DFT results

bilayer of HfSSe (S-Hf-Se from the bottom) on HfSSe (Se-Hf-S from the bottom) in AcB CaB stacking, stacking written from the bottom layer up, anion sites capitalized
functional: optB86b-vdW
remark: not checked against measurements
potential step (top vacuum minus bottom vacuum): -24.3 mV
interlayer C-mode frequency (rigid-layer approximation): 12.2 1/cm
out-of-plane rigid-layer mode frequency: 28.6 1/cm
mean on-site electrostatic potential of the top layer with respect to that of the bottom layer: -18.5 mV

antiparallel bilayer with CdCl2 over ZrSe2 in the intermediate stacking half-way from AbC AcB to AbC BaC, stacking sequence read from the bottom up, capital letters denote anions, lattice-matched by strain
functional: HSE06-D3(BJ) on r2SCAN+rVV10 geometries
remark: not checked against measurements
potential step (top vacuum minus bottom vacuum): 48.3 mV

antiparallel MgBr2 homobilayer with the stacking sequence AbC AcB, stacking written from the bottom layer up, anion sites capitalized
functional: HSE06-D3(BJ) on r2SCAN+rVV10 geometries
remark: not checked against measurements
potential step (top vacuum minus bottom vacuum): -4.3 mV

PtSSe (Se-Pt-S from the bottom) on SnS2 bilayer midway between AbC AbC and AbC BcA stacking, stacking sequence read from the bottom up, capital letters denote anions, lattice-matched by strain
functional: optB86b-vdW
remark: not checked against measurements
potential step (top vacuum minus bottom vacuum): -711.0 mV

bilayer of GaSe-type GaInSe2 (Se-Ga-In-Se from the bottom) in AbbA BaaB stacking, stacking written from the bottom layer up, anion sites capitalized
functional: optB86b-vdW
remark: not checked against measurements
potential step (top vacuum minus bottom vacuum): -401.0 mV
interlayer C-mode frequency (rigid-layer approximation): 12.1 1/cm
out-of-plane rigid-layer mode frequency: 24.8 1/cm

bilayer of H-MoSeTe (Se-Mo-Te from the bottom) in AbA CaC stacking, stacking written from the bottom layer up, anion sites capitalized
functional: rev-vdW-DF2
remark: not checked against measurements
potential step (top vacuum minus bottom vacuum): 1329.2 mV
interlayer C-mode frequency (rigid-layer approximation): 15.5 1/cm
out-of-plane rigid-layer mode frequency: 27.2 1/cm

parallel bilayer of CdI2-type ZnBr2 on HfSe2 in AbC CaB stacking, stacking sequence read from the bottom up, capital letters denote anions, lattice-matched by strain
functional: rev-vdW-DF2
remark: not checked against measurements
potential step (top vacuum minus bottom vacuum): 110.2 mV

ZrSSe (Se-Zr-S from the top) on HfSe2 in the AbC CbA stacking, stacking sequence read from the bottom up, capital letters denote anions, lattice-matched by strain
functional: optB86b-vdW
remark: not checked against measurements
potential step (top vacuum minus bottom vacuum): -109.4 mV